Computed values

orthorhombic SrNb2O4 (space group No. 59), NSP calculation / r2SCAN meta-GGA / E_form -2.9 eV/atom
(1 1 4) tetragonal Ta5Si3 surface / r2SCAN meta-GGA / surface energy per unit area 2.7 J m-2
rhombohedral ordered Ga0.5Al1.5O3 (space group No. 148), Si interstitial defect / the study of a defect (r2SCAN, against HSE06's band edges) / E_f(defect) at E_F = (E_V + E_C)/2 for the most favorable chemical potentials 5.53 eV
orthorhombic TaCo2B4 (space group No. 71) / r2SCAN meta-GGA / volume per atom 8 Å³ per atom
GdCuIn (space group P-62m) / r2SCAN meta-GGA / volume per atom 21 Å³ per atom
trigonal MgSnTeO6 (space group No. 163) / r2SCAN meta-GGA / bulk modulus K 126 GPa
B1 LaTe / DFT-LDA / G 25 GPa / tensile modulus 67 GPa
Zr3GeN (space group Cmcm) / r2SCAN meta-GGA / area-averaged γ of the equilibrium crystal shape (ECS) 1.88 J m-2 / fractional area of the dominant set of symmetry-equivalent faces on the Wulff polyhedron 44 % / equilibrium morphology flatness 1.01 / elongation ratio of the Wulff shape 1.19 / degree of sphericity of the equilibrium crystal habit 0.93 / E_f of a 5 nm nanoparticle -1.047 eV/atom
tetragonal DyHg2Sn (space group No. 123) / r2SCAN meta-GGA (remark: 4f levels left out) / theoretical E_gap 0.0 eV
rhombohedral Gd6WO12 (space group No. 148) / r2SCAN+rVV10 / D_calc 8.26 g/cm³ / energy relative to competing phases -22 meV per atom / cohesive energy (E_coh) 7.17 eV/atom
tetragonal CdBeS2 (space group No. 122) / r2SCAN meta-GGA / bulk modulus K 77 GPa
monoclinic Sc2Tc3Si4 (space group No. 14), P interstitial defect / r2SCAN meta-GGA / interstitial phosphorus binding energy -1.84 eV / relaxation volume Ω_rel of an interstitial phosphorus atom 16.7 Å3 / change in the cell's net magnetic moment due to a single phosphorus interstitial 0.00 Bohr magnetons
(0 1 0) monoclinic HfVO4 surface (space group No. 13), on: cation / r2SCAN+U / E_ad of CO on a metal(loid) cation -0.38 eV / E_ad of H2O on a metal(loid) cation -1.10 eV / E_ads(CO) − E_ads(H2O) on a metal or metalloid ion 0.73 eV
monoclinic CdZn2Te3 (space group No. 9), neutral Zn vacancy defect, Zn-rich chemical potentials / r2SCAN meta-GGA / formation energy E_f 2.6 eV
(2 1 1) CsCl-type LaZn surface / r2SCAN meta-GGA / molecular NH3 adsorption energy (DFT, r2SCAN) -0.79 eV
(0001) hexagonal LiPdSb surface (space group No. 194) / DFT (PBEsol) / surface energy per unit area 0.6 J m-2
hexagonal Ti2Ni3Si (space group No. 194) / r2SCAN meta-GGA / bulk modulus K 198 GPa
(1 1 -1) monoclinic ordered TlZr0.125Ti0.875WO5F surface (space group No. 8) / r2SCAN meta-GGA / surface energy per unit area 0.6 J m-2
SrY2O4 (space group Pnma) / an estimate of Ce³⁺'s light (r2SCAN+U ΔSCF and a learned potential's force constants, scaled to measurement) / estimated Ce³⁺ 5d–4f photoluminescence (PL) energy 2.27 eV
ScIn3Al8Sb12 (space group P1), (001) surface / r2SCAN meta-GGA / surface energy per unit area 0.7 J m-2
triclinic Sr4SnN4 (space group No. 2) / HSE06 hybrid DFT / theoretical minimum direct band gap 1.79 eV / theoretical E_gap with SO coupling 1.68 eV / D_calc 5.04 g/cm³
tetragonal CoSb2O4 (space group No. 135) / r2SCAN+U / volume per atom 16 Å³ per atom
spinel ZnGa2O4 / the study of doping limits (r2SCAN, against HSE06's band edges) / lowest Fermi level attainable by p-type doping, referenced to the VBM 2.05 eV / upper limit of the Fermi level under n-type doping, measured down from the CBM -0.41 eV
tetragonal NiOs (space group No. 123) / r2SCAN meta-GGA / E_form 0.2 eV/atom
FeB-type MnB (space group No. 62) / r2SCAN meta-GGA / bulk modulus K 272 GPa
In5Bi3 (space group I4/mcm), (111) surface / r2SCAN+rVV10 / surface energy per unit area 0.5 J m-2
orthorhombic HgCdPCl (space group No. 51) / NEVPT2 / Co²⁺ ⁴T_1(F) absorption band energy 0.681 eV / energy of the ⁴T_1(⁴P) absorption band of Co²⁺ 2.27 eV
tetragonal Ag2CuPS4 (space group No. 82), Li interstitial defect / r2SCAN, against HSE06's band edges / donor ionization energy 0.41 eV / energy of the defect's acceptor level (E_VBM = 0) 1.93 eV / depth of the deepest CTL from the closest band edge 0.41 eV
tetragonal CsSr2Nb3O10 (space group No. 123) / r2SCAN meta-GGA / E_form -3.1 eV/atom
tetragonal DyAgSe2 (space group No. 109) / HSE06 hybrid DFT / D_calc 7.16 g/cm³ / energy relative to competing phases 35 meV per atom; vs experiment: density 7.29 g/cm³ (tetragonal, AgYbS2 type, X-ray)
cubic TaZn3 (space group No. 221) / derived from r2SCAN, and from the RPA on the lowest face (on RPBE's orbitals, with r2SCAN's relaxation) / Gb/γ_s with b the interatomic spacing and γ_s from the RPA 9.0
(1 2 3) orthorhombic MgRu5Ga6 surface (space group No. 71) / r2SCAN meta-GGA / vacuum work function 4.6 eV